{"compound": "α-Al2O3", "system": "cadmium substitutional on aluminum, in the q = -1 charge state", "method": "r2SCAN", "cadmium–oxygen distance for the 3 closest oxygen neighbors [angstrom]": 2.06, "force constant k of the Cd–O stretch (3 nearest O atoms) [eV/Å²]": 13.2, "Cd–O distance (4th to 6th nearest O atoms) [angstrom]": 2.32, "Cd–O stretching force constant for the 4th to 6th nearest O atoms [eV/Å²]": 3.5}